DFT results

r²SCAN run on 4H-silicon carbide finished: theoretical least direct gap = 3.79 eV [experimental value: SiC (3C, F-43m): smallest direct gap = 6.0 eV (298 K)]